Calculated properties

When SrCaTi2O6 in No. 121 is calculated with rigid-ion Morse (force field), the atomic volume is 11.7 Å3/atom.
When Si5C7 in P1 is calculated with GFN1-xTB (tight binding), the atomic volume is 9.9 Å3/atom.